Computed values

formula; space group; system; method; remark; surface energy [J/m2]
L12 Fe₃Pt; -; (111) face, 4.2 Å thick film; MACE-MPA-0 (machine-learned potential); -; 1.8
ordered WGe₀.₅Si₁.₅; Amm2, orthorhombic; (010) face, 9.1 Å thick film; PBE; doubtful: it includes the strain energy of another functional's geometry; 2.1
lanthanum palladium antimonide LaPd₂Sb₂; P4/nmm, tetragonal; (100) face, 7.0 Å thick film; r2SCAN+rVV10; doubtful: it includes the strain energy of another functional's geometry; 1.0
MgCd₂SeTe₂; P3m1, trigonal; (112̄0) face, 8.9 Å thick film; r2SCAN; -; 0.3
intermetallic WNi; P4/mmm, tetragonal; (110) face, 11.3 Å thick film; PBEsol; -; 3.1
In₅NAs₄; R3m, rhombohedral; (112̄0) face, 6.3 Å thick film; PBE; -; 0.4
intermetallic ZrGa₃; I4/mmm, tetragonal; (100) face, 9.7 Å thick film; LDA; doubtful: it includes the strain energy of another functional's geometry; 1.8
magnesium tantalum niobium oxide MgTaNbO₆; P4̄2₁m, tetragonal; (100) face, 9.5 Å thick film; SevenNet-l3i5 (machine-learned potential); -; 0.9
gallium aluminum antimonide GaAl₂Sb₃; P3m1, trigonal; (112̄0) face, 4.4 Å thick film; PBE; -; 0.4
intermetallic TiFe; Pm3̄m, cubic; (110) face, 12.4 Å thick film; PBEsol; -; 2.8
NbP; I41md; (110) surface, 4.7 Å film; TPSS; doubtful: it includes the strain energy of another functional's geometry; 2.1
CrB-type ScSi; -; (001) face, 9.1 Å thick film; PBE; doubtful: it includes the strain energy of another functional's geometry; 1.4
NiSi; Pmmn; (010) surface, 6.6 Å film; PBEsol; -; 1.9
thorium cerium oxide Th₂CeO₆; Immm, orthorhombic; (001) face, 17.5 Å thick film; PBEsol; -; 1.3
platinum germanide PtGe₂; Pnnm, orthorhombic; (100) face, 14.6 Å thick film; BLYP; doubtful: it includes the strain energy of another functional's geometry; 0.9
titanium molybdenum silicide TiMoSi₄; F222, orthorhombic; (110) face, 8.2 Å thick film; PBEsol; doubtful: it includes the strain energy of another functional's geometry; 2.7